CrB-type yttrium monosilicide (-1.5% axial strain in the [010] direction) was studied in optPBE-vdW, where its DOS within ~0.2 eV of EF equals 0.523 states/eV per atom, its Fermi-surface average of vF equals 4.376 10⁵ m/s, its energy relative to the unstrained structure equals 3.054 meV/atom and its axial stress under uniaxial loading (tensile positive) equals -3.003 GPa.

Ge5C3 (space group R3m) was studied in HSE06, where its atomic volume equals 15 Å³ per atom.

Within HSE06, ScRhTe (space group No. 216) ((001) plane strained biaxially by +0.75%) is found to have an atomic volume of 21 Å³ per atom.

Within optPBE-vdW, MoRu2IrAl2 (space group No. 107) is found to have a DOS within ~0.4 eV of EF of 0.513 states/eV per atom.

V2Fe (space group No. 164) (5 GPa) was studied in HSE06, where its DOS within ~0.2 eV of EF equals 0.253 states/eV per atom.

Within HSE06, SnGe2Si5 (space group No. 25) is found to have an atomic volume of 22 Å³ per atom.

Zr2PtPd (space group No. 65) was studied in HSE06 (remark: doubtful: it includes the strain energy of another functional's geometry), where its E_f equals -0.9 eV per atom.

RbLiZnTe2 (space group P3m1) was studied in PBEsol, where its lowest Γ-point phonon frequency excluding acoustic modes (imaginary reported as negative) equals 47.34 cm^-1.

Within HSEsol, LuTaO4 (lutetium orthotantalate) (space group No. 36) is found to have a conduction-band effective mass of 1.54 m₀.

CsAgPdO2 (space group No. 12) was studied in HSE06, where its calculated minimum direct band gap equals 1.519 eV.

Within HSE06, VRu2Si (space group Fm-3m) (remark: not the ground state) is found to have a largest on-site spin moment of 1.127 μB.

Ru3CN2 (space group No. 38) was studied in rev-vdW-DF2, where its DOS within ~0.2 eV of EF equals 0.711 states/eV per atom.